First-principles data

Within r2SCAN+D3(BJ)-ATM, the Al_Si defect (next to 3 Mo, 5 Si and 2 W) in monoclinic Ge2MoSi6W3 in C2/m, monoclinic (site fraction 1/18) is found to have a substitution energy E_sub of 0.01 eV.